DFT results

## NaSn(C2O4)F·H2O (space group P-1)
r2SCAN+rVV10 results
square root of the a-axis mean-square displacement of Na at 298 K: 0.138 Å
root-mean-square displacement of sodium atoms along b at 298 K: 0.168 Å
298 K rms displacement ⟨u_c²⟩^(1/2) of sodium atoms: 0.135 Å
square root of the a-axis mean-square displacement of Sn at 298 K: 0.135 Å
root-mean-square displacement of tin atoms along b at 298 K: 0.143 Å
298 K rms displacement ⟨u_c²⟩^(1/2) of tin atoms: 0.140 Å

## ZnHoCsSe3 (space group Cmcm, orthorhombic), at 600 kelvin
r2SCAN+rVV10 results
frequency at 50% cumulative lattice thermal conductivity for 100 nm grains: 44 cm⁻¹
frequency at 90% cumulative lattice thermal conductivity for 100 nm grains: 134 cm⁻¹

## zinc-blende InAs (space group F-43m), holes
r2SCAN+SOC results
remark: The undoped crystal's own electrons and holes change the coefficient by 10 μV/K or more up to 10¹⁹ per cm³ at 300 K, up to 10¹⁹ at 600 K and up to 10²⁰ at 900 K, and the second set's often at heavier doping and lower temperature too. Those values, of which some even have their sign reversed, hang on the gap, and on giving electrons and holes the same relaxation time. r2SCAN usually makes a gap too narrow. HSE06 gives these bands a gap of 0.32 eV
maximum power factor divided by relaxation time at 300 K with a Seebeck coefficient magnitude of at least 100 μV/K: 5.5 ×10¹⁰ W/(m K² s)
maximum power factor divided by relaxation time at 600 K with a Seebeck coefficient magnitude of at least 100 μV/K: 27 ×10¹⁰ W/(m K² s)

## SnCuLa3Se7 (space group P63, hexagonal)
r2SCAN and r2SCAN+rVV10 results
ωLO,max: 269 cm⁻¹

## RhZnF5 (space group C2/c, monoclinic)
DFT (r2SCAN) results
ωLO,max: 676 cm⁻¹

## InBa3Cl3F6 (space group P63/m, hexagonal), at 300 kelvin
DFT (r2SCAN) results
κL along a in a single 100 nm grain: 0.77 W/mK
grain-interior phonon thermal conductivity parallel to b at 100 nm grain size: 0.77 W/mK
phonon thermal conductivity in the c direction inside one 100 nm grain: 1.5 W/mK

## TiNaCs2F6 (space group C2/m, monoclinic)
r2SCAN+U results
shortest Ti–F bond length: 1.97 Å
shortest Na–F bond length: 2.23 Å
shortest Cs–F bond length: 3.10 Å

## GeB4O7 (space group Pmn21)
DFT (r2SCAN) results
one-dimensional r.m.s. amplitude of vibration of germanium atoms at 298 K: 0.074 Å
one-dimensional r.m.s. amplitude of vibration of boron atoms at 298 K: 0.059 Å
one-dimensional r.m.s. amplitude of vibration of oxygen atoms at 298 K: 0.063 Å

## MnZn3Se4 (space group I-42m, tetragonal), at 300 kelvin
DFT (r2SCAN) results
cubic anharmonic force as a percentage of the harmonic force at classical thermal displacements: 21
percentage contribution of four-phonon processes to the scattering of heat-carrying phonons: 16
tunnelling contribution as a percentage of thermal conductivity: 1

## Ba2Zr3O8 (space group C2/m), holes
HSE06+SOC results
S (300 K, doping 1e+18 cm⁻³): 749 uV/K
S (300 K, doping 1e+19 cm⁻³): 551 uV/K
S (300 K, doping 1e+20 cm⁻³): 354 uV/K
S (300 K, doping 1e+21 cm⁻³): 168 uV/K

## Sn5Rh6B2 (space group P-62m, hexagonal)
HSE06+SOC results
a-axis electrical conductivity per relaxation time σ/τ of the undoped material at 300 K: 250 ×10¹⁸ per Ω m s
a-axis electrical conductivity per relaxation time σ/τ of the undoped material at 600 K: 250 ×10¹⁸ per Ω m s
a-axis electrical conductivity per relaxation time σ/τ of the undoped material at 900 K: 260 ×10¹⁸ per Ω m s
c-axis electrical conductivity per relaxation time σ/τ of the undoped material at 300 K: 300 ×10¹⁸ per Ω m s
c-axis electrical conductivity per relaxation time σ/τ of the undoped material at 600 K: 310 ×10¹⁸ per Ω m s
c-axis electrical conductivity per relaxation time σ/τ of the undoped material at 900 K: 310 ×10¹⁸ per Ω m s

## Ba3Ge2B6O16 (space group P-1)
DFT (r2SCAN) results
one-dimensional r.m.s. amplitude of vibration of barium atoms at 298 K: 0.089 Å
one-dimensional r.m.s. amplitude of vibration of germanium atoms at 298 K: 0.069 Å
one-dimensional r.m.s. amplitude of vibration of boron atoms at 298 K: 0.077 Å
one-dimensional r.m.s. amplitude of vibration of oxygen atoms at 298 K: 0.097 Å